Calculated properties

Compound	Space group	Case	Method	Result
SrSnF4	P4/nmm	-	HSE06	calculated bandgap energy 4.28 eV
BeIn2S4	I-4	Cd on In's site	r²SCAN+rVV10, against HSE06's band edges	acceptor CTL w.r.t. VBM 0.62 eV; distance of the deepest charge transition level from the closer band edge 0.62 eV; peak position of the acceptor luminescence band 1.86 eV; classical carrier capture barrier ΔEb 1.94 eV
Cd6Se8Sn	F-43m	-	r²SCAN+rVV10	B0 37 GPa
Co4GeP3	P21/m	(100) surface	r2SCAN	adsorption energy of intact H2 (r²SCAN) -0.43 eV
B20Hf8Mo4ScSn3	P-3m1	-	r2SCAN	formation energy from the elements -0.81 eV per atom
AsCuIn2Se2 (001)	I-4m2	-	r²SCAN+rVV10	surface energy 0.37 J m⁻²
HgBeS2	I-42d	-	HSE06	calculated bandgap energy 2.49 eV
HgS2Se2Zn3	C2	-	r2SCAN	formation energy from the elements -0.73 eV per atom